{"formula": "HfTiNbSn", "sg": "P4mm", "case": "(110) surface plane, t_film = 12.3 Å", "xc": "r2SCAN", "mean distance to the nearest neighbour [Å]": 2.834, "distance between the film's outermost nuclei [Å]": 10.65, "shortest distance between two atoms [Å]": 2.749}